hexagonal Al3Ge [#194] was studied in TPSS, where its electronic density of states near the Fermi level (within about 0.4 eV) equals 0.442 states/eV per atom.
Within PBEsol, the neutral point defect Al(Co) (site 2 of 3) in tetragonal RuCo5Al6 [#123] (24-atom supercell) is found to have an electronic density of states near the Fermi level (within about 0.4 eV) of 0.476 states/eV per atom, a spin polarization near the Fermi level of 2.98 %, a total magnetization of the cell of 0.462 Bohr magnetons and a maximum site-projected spin moment of 0.093 Bohr magnetons.